First-principles data

Compound & Space group & Case & Theory & Remark & Result \\
\hline
Hf$_2$ZrN & Cmmm & (100) surface plane, thickness t = 9.6 Å & r2SCAN & - & density of states within about 0.2 eV of the Fermi level 0.656 states/eV per atom \\
HfVO$_4$ & P2$_1$/c & (010) surface plane, thickness t = 7.7 Å & r2SCAN & - & surface energy 1.0 J/m² \\
AgAl$_5$ & P-3m1 & (10-10) surface plane, thickness t = 9.9 Å & mBEEF & - & work function 4.3 eV \\
Cu$_4$Cd$_2$Si$_2$Te$_3$Se$_5$ & Cm & - & HSE06 & - & calculated band gap 0.0 eV \\
SC16 gallium(III) arsenide & - & Sc-on-Ga substitution, 1 of 16 replaced & r2SCAN & - & lattice constant a 6.986 Å; mean distance from the doped site to its 4 nearest neighbours 2.644 Å; change in volume per atom 1.075 % \\
PtNi$_2$Si$_4$ & R-3m & - & r2SCAN & - & density of states within about 0.2 eV of the Fermi level 0.256 states/eV per atom \\
Rh7Ga & Fm-3m & Al substituting for Ga, 1 in 4 & r2SCAN+D3(BJ)-ATM & - & density of states within about 0.4 eV of the Fermi level 0.961 states/eV per atom \\
Li$_2$ZnGeSe$_4$ & Pc & Br-on-Se substitution (site 3 of 4), 1 of 16 replaced & LDA & - & net spin moment of the cell 0.999 μB; largest spin moment on one atom 0.148 μB \\
Heusler ScPd$_2$In & - & - & HSE06 & - & density of states within about 0.2 eV of the Fermi level 0.396 states/eV per atom; mean Fermi velocity 8.129 10⁵ m/s \\
Zn3Mo2O9 & P21/m & Bi substituting for Zn (site 2 of 3), 1 in 6 & r2SCAN+D3(BJ) & - & calculated widest gap near the Fermi level 2.290 eV; calculated gap between filled and empty levels 0.425 eV \\
AgTaO3 & P4/mbm & (100) surface, 8.3 Å film & mTASK & - & electron affinity 2.7 eV \\
CuHg$_2$AlSe$_4$ & I-4 & - & PBEsol & - & elastic constant C44 28.41 GPa; Poisson's ratio (Hill average) 0.351; longitudinal speed of sound in a polycrystal 3.607 km/s; transverse speed of sound in a polycrystal 1.728 km/s; elastic Debye temperature 198.5 K \\
NiCuS$_4$ & - & two-dimensional crystal & HSE12 & - & work function 5.3 eV \\
Mg$_6$In$_2$N & P4/mmm & Sn-on-In substitution, 1 of 8 replaced & LDA & doubtful: it includes the strain energy of another functional's geometry & substitution energy -0.3 eV \\
LiCu3TiTe4 & P-43m & neutral Li-on-Ti antisite, 36-atom cell, from the pure elements & HSE06 & doubtful: it includes the strain energy of another functional's geometry & formation energy 3.2 eV \\
CaMg$_2$La & Fm-3m & Sc-on-Ca substitution, 1 of 8 replaced & r2SCAN & - & density of states within about 0.4 eV of the Fermi level 0.871 states/eV per atom \\